DFT results

At the HISS level, (O2)_i in a-Ga2O3 (void-adjacent site where it sits as triplet O2 in charge state 0, neither O bonded to a metal) (remark: a learned potential made the glass; not checked against measurements, and a related check on crystals missed; one site in one model) shows an Ec − ε(0/2-) of 1.75 eV, an Ec − ε(0/1-) of 1.42 eV and an Ec − ε(1-/2-) of 2.08 eV.

At the DD-r2SCAN + one-dimensional multiphonon theory with HSE06 coupling level, a Co interstitial (Co_i) in monoclinic HfO2 (No. 14) (spin-polarized, total moment 2 μB at charge state +3 and 1 μB at charge state +2) (remark: a real capture probably passes through an excited state; the host also self-traps holes; the repulsion is overstated; such values missed their lab check badly, and real capture can be far faster) shows a direct nonradiative multiphonon hole capture cross section at T = 300 K, initial charge state +2 of 4.4e-21 cm².

According to TASK on r2SCAN geometries, SnO2 (P42/mnm) with H on 1.04% of the O sites (5.7×10²⁰ cm⁻³) (periodic array of neutral dopants, at the undoped r2SCAN lattice, no spin-orbit coupling) (remark: the same calculation in HSE06 missed its lab check) has a rigid-band optical mass m*_opt along c of the undoped crystal at matched electron density of 0.317 mₑ and an in-plane (⊥ c) electron optical mass for the rigid-band host at equal carrier concentration of 0.383 mₑ.

According to DFT-HSE06, interstitial Ni in zinc-blende GaAs (F-43m) (neutral) has an on-site spring constant k_min of nickel in the most compliant direction of 1.3 eV/Å², a Ni self-force constant in the principal direction of intermediate stiffness of 4.7 eV/Å² and an on-site force constant of Ni along the stiffest direction of 4.7 eV/Å².

According to rev-vdW-DF2//r2SCAN+rVV10, the reaction N-H* + Ru(EtCp)(dmpd) → N-Ru(dmpd)* + EtCpH (Ru(EtCp)(dmpd) = (2,4-dimethylpentadienyl)(ethylcyclopentadienyl)ruthenium) at a full inhibitor layer of acetic acid (bound by AcOH + NH2* → C2H3O2* + NH3; 4.3 per nm²), less one molecule per cell, on amorphous Si3N4 surface with 4.3 NH2 nm⁻² and 4.3 NH nm⁻² (A = 1.16 nm² per cell) (remark: not checked against measurements; its edge-sharing tetrahedra may be unusually reactive; one patch of a glass that a learned potential made; the slab has a lower form) has a reaction energy from the separated reactants to the separated products of 1.79 eV.

At the DFT-PBEsol level, randomly distributed H_C substitutional defects in TaC (No. 225) (12.0 defects per 100 lattice sites, i.e. 24% of the C sublattice) shows a minimum H–H nearest-neighbor distance of 2.81 Å, a minimum interatomic distance r_min for H-C pairs of 2.93 Å, a minimum interatomic distance r_min for H-Ta pairs of 2.02 Å, a minimum C–C nearest-neighbor distance of 3.04 Å, a minimum interatomic distance r_min for C-Ta pairs of 2.13 Å and a minimum Ta–Ta nearest-neighbor distance of 3.02 Å.

At the r2SCAN + transition-state theory level, hydrogen interstitial defect in amorphous In-Ga-Zn oxide of metal composition In:Ga:Zn = 1:1:2 (162-atom model no. 3) (remark: a learned potential made the glass; the activation energy is too high, to judge by measurements) shows an activation energy of diffusion for the defect in the +1 charge state, 100–400 °C of 0.99 eV and a log10 of the diffusion pre-exponential factor D0 in cm²/s, charge state +1, 100 to 400 °C of -1.6.

At the r2SCAN molecular dynamics level, a primary Si recoil in Si (No. 227) (144-atom simulation box at 0 K, one trajectory at recoil energy 27.1 eV, 4 bonded Si neighbours, knock-on along [-0.04 -0.73 1] at 35° to the direction towards one of them, Si atom 3.8 Å forward along the recoil axis and 0.6 Å off it) shows a potential energy relative to the perfect crystal at 3.32 fs of 1.47 eV, a potential energy relative to the perfect crystal at 5.03 fs of 3.38 eV, a potential energy relative to the perfect crystal at 7.76 fs of 6.86 eV, a potential energy relative to the perfect crystal at 10.77 fs of 7.76 eV, a potential energy relative to the perfect crystal at 16.13 fs of 6.36 eV and a potential energy relative to the perfect crystal at 24.42 fs of 11.09 eV.

At the harmonic transition-state theory on rev-vdW-DF2 level, H abstraction from SiH2N(C(CH3)(NCH3))(CH3)* by the Si-terminated RhSi(011) surface (MnP-type, b < a < c) to give SiHN(C(CH3)(NCH3))(CH3)* and H* (remark: this method missed its lab check on barriers) shows a 200 °C forward rate constant, log10(k/s⁻¹) of 10.6, a 300 °C forward rate constant, log10(k/s⁻¹) of 11.0, a 400 °C forward rate constant, log10(k/s⁻¹) of 11.4 and a log₁₀(k_−1/s⁻¹), reverse step, per site with θ = 1 for each reacting adsorbate, T = 300 °C of 9.9.

At the DFT-HSE06 level, interstitial H in the near-interface region of the Al2O3/Al0.25Ga0.75N(0001) system (Ga-face (0001) Al0.25Ga0.75N/amorphous Al2O3 interface 1, 5.0 Å on the a-Al2O3 side, bonded to 1 O in charge state +1, to 2 Al in charge state -1) (remark: one site in one model; the H stays a proton, with its electrons on the stack's own atoms) shows a net spin magnetic moment in charge state 0 of 1 Bohr magnetons, a d(H–O), shortest bond of the H atom, q = 0 of 1.019 Å, a net atomic charge on the H atom from IAO population analysis, charge state 0 of 0.27 e and a largest atomic Hirshfeld spin population, on Al, charge state 0 of 0.24 Bohr magnetons.

At the rev-vdW-DF2 level, the band of the Hf-N stretch of N bonded to two C and Hf (mixed with the skeletal bend at N bonded to two C and Hf; one mode per cell) at the reacting site after the step O-H* + O-Hf(C5H5)(NMe2)2* → (O)2Hf(C5H5)(NMe2)* + HNMe2 (earlier: HfCp(NMe2)3 binds at O-H and loses NMe2 as HNMe2) on amorphous SiO2 surface with 4.1 OH groups per nm² (in-plane cell area of 1.5 nm²) (remark: such values missed their lab check in r2SCAN+rVV10; one small patch, and a learned potential made the glass; the product may have lower forms; less sure, as it couples to atoms that were held) shows a harmonic normal-mode frequency of 502 1/cm.

At the RPBE//rev-vdW-DF2 level, the NH3 adlayer on the Si-terminated TiSi(210) surface (b < c < a) (in-plane cell area 0.97 nm²) (remark: not checked against measurements) shows a mean energy of adsorption per adsorbed species at 1.0 nm⁻² (more negative = stronger binding, zero = unbound) of -0.77 eV, a mean energy of adsorption per adsorbed species at 2.1 nm⁻² (more negative = stronger binding, zero = unbound) of -0.69 eV, a mean energy of adsorption per adsorbed species at 3.1 nm⁻² (more negative = stronger binding, zero = unbound) of -0.62 eV, a mean energy of adsorption per adsorbed species at 4.1 nm⁻² (more negative = stronger binding, zero = unbound) of -0.56 eV, a mean energy of adsorption per adsorbed species at 5.1 nm⁻² (more negative = stronger binding, zero = unbound) of -0.35 eV and a mean energy of adsorption per adsorbed species at 6.2 nm⁻² (more negative = stronger binding, zero = unbound) of -0.21 eV.

According to r2SCAN+rVV10, the ligand transfer F* + HI → I* + HF, which hands I to a top Zr atom (originally bonded to 6 F) on β-ZrF4(100) (1.54 nm² cell) has an iodine-zirconium distance in the transition-state geometry, for the bond that forms of 3.05 Å, a hydrogen-fluorine distance in the transition-state geometry, for the bond that forms of 1.32 Å, a r(H-I) at the TS, bond broken of 1.78 Å, a r(F-Zr) at the TS, bond broken of 2.06 Å and a lower bound on the imaginary frequency of the transition state of 493 1/cm.

At the r2SCAN+rVV10 level, CHF3 adsorbed on H-terminated Ge(100)-(2×1) with one H per dimer atom (adsorbed without dissociation, 0.78/nm²) shows a surface distortion energy of 0.00 eV, an E(adsorbate in adsorbed geometry) − E(relaxed free adsorbate) of 0.00 eV, an adsorbate-slab interaction energy, excluding deformation energies of -0.22 eV, a nonlocal dispersion component of E_ads of -0.15 eV, a change in zero-point vibrational energy on adsorption of 0.01 eV and a highest harmonic vibrational frequency of the adsorbate of 3109 1/cm.

At the B2GP-PLYP-D3(BJ)//ωB97X-D3(BJ) level, dissociative ionization of gaseous GaF(NH2) into Ga(NH2) + F⁺ + 2 e⁻ by electron impact (remark: not checked against measurements) shows a thermodynamic threshold energy at 0 K of 20.88 eV.

According to HSE06 on r2SCAN geometries, a Ga atom (bonded to 4 O; 3.13 Å from the defect) at interstitial H (charge -1; as H on metal; nearest metals In at 1.9 Å, In at 1.9 Å, Zn at 2.9 Å, Ga at 3.1 Å and Zn at 3.7 Å) in amorphous InGaZnO4 (cooled at 270 K/ps) (remark: such values missed their lab check; a learned potential made the glass; usually not the lowest form at this charge) has a C_Q (e²qQ/h) of ⁷¹Ga of -22.5 MHz.

According to LC-ωPBE-D3(BJ)/SMD//B3LYP-D4, In–P bond cleavage in In(OH)2(H2O)-PH2 (a cluster model of InP) by HF2⁻ in aqueous solution (pathway with the entering group first bound to the metal, at 1 M etchant with 3 more explicit waters) (remark: this method missed its lab check; the metal has fewer neighbors than in many solids, so may react far more easily than its film; the metal may hold too few waters; ωB97M-V's barriers on metals are below measured ones) has a Gibbs free energy of activation ΔG‡ at 25 °C for the greatest climb from the reactants or any previously reached minimum (whether or not on the path) of 62.5 kJ/mol and a log10 of the Eyring rate constant per bond (s⁻¹) at 25 °C and 1 M etchant of 1.8.

At the PBE0-D3(BJ)//ωB97X-D3(BJ) level, the product complex of the gas-phase protolysis Rh(Me-amd)(CO)2 + HI → RhI(CO)2 + HMe-amd (singlet; HMe-amd: N,N'-dimethylacetamidine, Me-amd: N,N'-dimethylacetamidinate) (remark: not checked against measurements) shows an enthalpy change from the free reactants at 298 K of -170.9 kJ/mol.

According to HSE06 ΔSCF on r2SCAN geometries, an O atom (neighbours Ga at 1.83 Å (which has 4 O), Zn at 1.92 Å (4 O), Zn at 1.98 Å (4 O)) in amorphous mixed oxide of indium, gallium and zinc in the atomic proportions 1:1:4 (defect-free quenched configuration #2) (remark: not checked against measurements; a learned potential made the glass) has an O 1s core-level shift (CLS) from the mean O binding energy in the pristine film of -0.06 eV.

According to r2SCAN+rVV10//rev-vdW-DF2, the reaction Ru(dmbd)(CO)2* → Ru(CO)2* + dmbd* on Ru/Si-terminated CsCl-type RuSi(110) (dmbd: 2,3-dimethylbutadiene) (remark: this method puts whole depositions too far uphill) has a reaction energy with each species adsorbed separately of 0.04 eV.

According to a mean-field microkinetic model on rev-vdW-DF2 (worse than guessing on published processes), thermal-mode ALD Mo on Mo(321) (precursor: MoF6, co-reactant: H2) (doses: 10 Pa for 2 s then 100 Pa for 10 s, with 5 s purges) (remark: this model missed its lab check; every site acts as a step edge in the model; by-products leave only because the model's crowding weakens their binding; self-limited growth) has a net growth per cycle (GPC) of Mo at 400 °C of 1.0 atoms/nm².

According to r2SCAN with a full core hole, an O atom (neighbours Zn at 1.90 Å (which has 5 O), Zn at 1.91 Å (4 O), Zn at 1.97 Å (4 O), Zn at 2.02 Å (4 O)) in amorphous mixed oxide of indium, gallium and zinc in the atomic proportions 1:3:6 (quenched configuration 4, free of defects, after an energy-lowering rearrangement, broadening width 1 eV, measured ZnO peak used as the energy calibration standard) (remark: not checked against measurements; a learned potential made the glass) has a maximum cross-section σ_max of the 1st of 3 O K-edge absorption peaks of 1.07 Mb, an O K-edge absorption cross section at the 2nd of 3 peaks of 1.13 Mb and a peak absorption cross section σ_peak at the oxygen K edge (3rd peak out of 3) of 0.48 Mb.

At the r2SCAN+rVV10 level, the reaction BuCCH → C6H9* + H* (by C-H scission, on the surface's metal atoms; BuCCH = 1-hexyne) on bare TiN(100) (1.16 nm² cell) (remark: this method missed its lab check on barriers) shows a barrier height measured from the adsorbed state of 1.18 eV and an ETS relative to the separated reactants of 0.00 eV.

At the DFT-r2SCAN level, titanium at the coincidence-lattice interface between Cu(111) and the C-terminated (-1-1-1) face of cubic 3C-SiC (areal solute density 1/0.72 nm⁻², commensurate 13:9 surface cells, θ = 13.9°, ε(SiC) = -1.4%, -1.4%) (remark: this method missed its lab check; an idealized interface, with no sites tried inside the SiC; includes a transfer of charge that parted faces wouldn't have) shows a Rice-Wang change in work of separation per solute atom, solute on the SiC fracture surface (negative if embrittling) of -1.22 eV and a solute effect on work of separation, ΔW_sep per unit area, solute on the SiC cleavage surface of -0.27 J/m2.